First-principles data

We ran DFT (r2SCAN) on eitelite MgNa2C2O6 (at a pressure of 7.5 GPa) (remark: without LO-TO splitting) and found that its ω_max(Γ) is 1490 cm-1.